First-principles data

formula, symmetry, experiment, theory, electron effective mass [m_0]
ordered Cd0.5Mg0.25Zn0.25Se0.375Te0.625, Pm, -, PW91, 0.09
B-Nb2O5, C2/c, "Nb2O5 (α): electron mass = 4 m_e (oxygen-deficient, n-type, Seebeck effect)", r2SCAN meta-GGA, 1.24